- 3C-SiC [F-43m], Be on Si's site, 3C polytype, charge 0, spin 1, about C2v symmetry, nucleus: C with 4 Si at 1.89 to 1.90 Å, 3.0 Å from the atom with the most spin, mean of 2 alike: DD-PBE0 on HSE06 geometries isotropic ¹³C hyperfine coupling a 4.93 MHz, axial ¹³C hyperfine coupling b (A∥ = a + 2b) 2.77 MHz, net spin on the atom (in its Voronoi cell) 0.050 electrons
- carbon (C) [Fd3̄m], hafnium on a lattice site, charge +1, spin 1/2, about Cs symmetry, nucleus: C with 4 C at 1.51 to 1.55 Å, 2.22 Å from the atom with the most spin, mean of 2 alike: DD-PBE0 on HSE06 geometries isotropic ¹³C hyperfine coupling a 25.0 MHz, axial ¹³C hyperfine coupling b (A∥ = a + 2b) 4.64 MHz, net spin on the atom (in its Voronoi cell) 0.035 electrons
- alpha-Al2O3 [R-3c], C on O's site next to C on O's site, charge -1, spin 1/2, about C1 symmetry, nucleus: C with 1 C at 1.59 Å and 3 Al at 1.94 to 1.99 Å, part of the defect and with the most spin: HSE06 isotropic ¹³C hyperfine coupling a 50.7 MHz, axial ¹³C hyperfine coupling b (A∥ = a + 2b) 49.6 MHz, net spin on the atom (in its Voronoi cell) 0.523 electrons, net s spin on the atom (in its PAW sphere) 0.016 electrons, net p spin on the atom (in its PAW sphere) 0.271 electrons
- HfO2 [Pca21], C on O's site next to Si on Hf's site, charge -1, spin 1/2, on the O site with 4 Hf at a mean 2.18 Å, about C1 symmetry, nucleus: C with 1 Si at 1.86 Å and 3 Hf at 2.32 to 2.42 Å, part of the defect and with the most spin: r2SCAN on HSE06 geometries (remark: this charge is never the stable one; the electron may be partly the host's own; in a test radical the isotropic part was over 25% off the all-electron value) isotropic ¹³C hyperfine coupling a 114 MHz, axial ¹³C hyperfine coupling b (A∥ = a + 2b) 62.7 MHz